Simulation summary

* N₂H₄ adsorption on OH- and H-covered Ge(100)-2×1, one OH and one H per dimer, all OH on the same side of the row, intact molecule, surface coverage 0.78 nm^-2: r2SCAN+rVV10 deformation energy of the substrate 0.10 eV, adsorbate distortion energy 0.01 eV, adsorbate-surface interaction energy relative to the deformed fragments -0.96 eV, non-local van der Waals contribution to the adsorption energy -0.20 eV, zero-point energy change upon adsorption (ΔZPE) 0.07 eV, maximum adsorbate vibrational wavenumber (harmonic approximation) 3528 cm^-1
* a-In-Ga-O (cation ratio In:Ga = 2:1), In atom (bonded to 5 O and 1 H; to 6 O without the defect; 2.09 Å from the defect) at an O vacancy holding one H (charge +1; as H on metal; the missing O was bonded to 2 In and 1 Ga; nearest metals Ga at 1.9 Å, In at 2.3 Å, In at 2.6 Å, In at 3.2 Å and In at 3.4 Å): LAK on r2SCAN geometries (remark: such values missed their lab check, which had only other elements; a learned potential made the glass) ¹¹⁵In quadrupolar coupling constant C_Q 208 MHz